DFT results

r2SCAN gives the Ba_Na defect in NaNbSe2 (P6_3/mmc, hexagonal) (+1.2% equibiaxial strain parallel to (0001), Ba doping level 25%) (remark: doubtful) a net spin moment of the cell of 0.125 μB and a largest spin moment on one atom of 0.021 μB.
r2SCAN gives the N_O defect (site 3 of 5) in In2PO5 (P-1, triclinic) (site fraction 1/20) a net spin moment of the cell of 1 μB and a largest spin moment on one atom of 0.068 μB.
r2SCAN gives the Pb_Na defect in KNa2BN2 (I4/mmm, tetragonal) (site fraction 1/10) a net spin moment of the cell of 1 μB and a largest spin moment on one atom of 0.233 μB.
PBE gives the neutral V_Be defect (3-fold site) in BaBe3O4 (P-62c, hexagonal) (64 atoms per supercell) a net spin moment of the cell of 2 μB and a largest spin moment on one atom of 0.377 μB.
PBEsol gives the neutral V_Al defect in AlSb (P3m1, trigonal) (36-atom supercell at +0.8% (0001) epitaxial strain) (remark: doubtful) a net spin moment of the cell of 0.495 μB and a largest spin moment on one atom of 0.034 μB.
PW91 gives the neutral V_Mo defect in Mg2TaMoO6 (R3, rhombohedral) (40 atoms per supercell) (remark: not the ground state) a net spin moment of the cell of 6 μB and a largest spin moment on one atom of 1.522 μB.
PBE+D4 predicts that the neutral V_Ga defect (site 1 of 3) in Ga7Te10 (R32, rhombohedral) (34 atoms per supercell) has a net spin moment of the cell of 0.997 μB and a largest spin moment on one atom of 0.061 μB.
PBEsol predicts that the neutral V_Mg defect (4-fold site) in Mg2AsI (P3m1, trigonal) (biaxially strained by -0.75% in the (0001) plane (ordered-cell indices), supercell of 36 atoms) (remark: doubtful: the moment doesn't fit the electron count, so bands are partly filled on this k-mesh) has a net spin moment of the cell of 1 μB and a largest spin moment on one atom of 0.381 μB.
PBEsol+D3(BJ) predicts that the P_O defect (site 1 of 2) in ordered Sn0.5Si0.5O2 (C222_1, orthorhombic) (12.5% P-doped) has a net spin moment of the cell of 1 μB and a largest spin moment on one atom of 0.311 μB.
r2SCAN predicts that the S_Br defect in H2Cd2O2BrCl (P3m1, trigonal) (site fraction 1/4) (remark: doubtful) has a net spin moment of the cell of 1 μB and a largest spin moment on one atom of 0.503 μB.
PBE predicts that the Sn_Al defect in ordered ScGa0.5Al0.5O3 (R3, rhombohedral) (site fraction 1/4) has a net spin moment of the cell of 0.933 μB and a largest spin moment on one atom of 0.588 μB.
PBE predicts that the N_O defect in ZrO2 (Ccce, orthorhombic) (-3.6% equibiaxial strain parallel to (110), N doping level 6.25%) has a net spin moment of the cell of 1 μB and a largest spin moment on one atom of 0.518 μB.
AM05 predicts that W substituting for Ta in AlTaO4 (Cmmm) (1 in 4) has a net spin moment of the cell of 0.999 μB and a largest spin moment on one atom of 0.282 μB.
PBE predicts that a neutral O vacancy (3-fold site) in Ba2LaNbO6 (C2/m) (30-atom cell) (remark: doubtful: the moment doesn't fit the electron count, so bands are partly filled on this k-mesh) has a net spin moment of the cell of 0.695 μB and a largest spin moment on one atom of 0.065 μB.
PBE+U gives a neutral Pb vacancy in H4Pb2CuO4Cl2 (P4mm) (26-atom cell) a net spin moment of the cell of 0.000 μB and a largest spin moment on one atom of 0.000 μB.
PBEsol predicts that the S_As defect in loellingite FeAs2 (site fraction 1/16) has a net spin moment of the cell of 0.972 μB and a largest spin moment on one atom of 0.406 μB.
r2SCAN gives the neutral V_Ba defect in double perovskite Ba2NiMoO6 (30 atoms per supercell) (remark: doubtful: the moment doesn't fit the electron count, so bands are partly filled on this k-mesh) a net spin moment of the cell of 6.175 μB and a largest spin moment on one atom of 1.607 μB.
PBE predicts that the Ga_Pb defect in α-PbF2 (site fraction 1/8) has a net spin moment of the cell of 1 μB and a largest spin moment on one atom of 0.162 μB.
PW91 predicts that the neutral V_Al defect in ordered Al0.75Ga0.25P (P-43m, cubic) (32 atoms per supercell) (remark: doubtful: the moment doesn't fit the electron count, so bands are partly filled on this k-mesh) has a net spin moment of the cell of 1.889 μB and a largest spin moment on one atom of 0.143 μB.
r2SCAN predicts that the C_N defect (next to 2 Ge and 2 Hf) in Hf3Ge3N8 (Imm2, orthorhombic) (3.12% C-doped) has a net spin moment of the cell of 1 μB and a largest spin moment on one atom of 0.397 μB.
r2SCAN gives the Zn_Al defect in LaAlO3 (Imma, orthorhombic) (12.5% Zn-doped) a net spin moment of the cell of 1 μB and a largest spin moment on one atom of 0.114 μB.
r2SCAN predicts that the neutral H_i defect in ordered Hf0.25Zr0.5Ti0.25O2 (Pm, monoclinic) (24 atoms per supercell) has a net spin moment of the cell of 1 μB and a largest spin moment on one atom of 0.307 μB.
revPBE+D3 predicts that Cu substituting for Zn in Mg2ZnS3 (Immm) (1 in 5) (remark: doubtful) has a net spin moment of the cell of 0.121 μB and a largest spin moment on one atom of 0.048 μB.
PBEsol+D3 predicts that the Al_Si defect in orthorhombic SiSe2 (+1% equibiaxial strain parallel to (100), Al doping level 8.33%) (remark: doubtful: the moment doesn't fit the electron count, so bands are partly filled on this k-mesh) has a net spin moment of the cell of 0.602 μB and a largest spin moment on one atom of 0.077 μB.